Q: What does r2SCAN give for Sb at the Zn position ($\mathrm{Sb_{Zn}}$) in rhombohedral IGZO (R3m) (ordered structure, +1 charge state)?
A: The off-center displacement of Sb is 0.20 Å.

Task: estimate the rev-vdW-DF2//r2SCAN+rVV10 result for the reaction [C5H13O2Si]* + Ru(dmbd)(CO)3 → [C5H13O2Si]Ru(dmbd)(CO)2* + CO (Ru(dmbd)(CO)3 = tricarbonyl(2,3-dimethylbutadiene)ruthenium) at a full inhibitor layer of trimethoxy(propyl)silane (bound by Si(nPr)(OMe)3 + H* → SiC5H13O2* + CH4O; 2.8 per nm²), less one molecule per cell, on amorphous SiO$_2$ surface with an OH density of 4.1 nm⁻² (1.45 nm² supercell) (remark: not checked against measurements; an unconfirmed saddle; one patch of a glass that a learned potential made; the slab has a lower form).
Answer: saddle-point energy relative to the isolated reactants 1.17 eV and E$_{TS}$ − E$_{IS}$, with the adsorbed state as initial state (IS) 2.03 eV